Computed values

crystal  case  functional  remark  quadrupole coupling C_Q of ¹⁷O [MHz]
amorphous form of InGaZnO4  O atom (bonded to 2 In and 2 Zn at 1.87 to 2.26 Å), quenched, defect-free, sample ID 8  LAK on r2SCAN geometries  such values missed their lab check; a learned potential made the glass  -1.15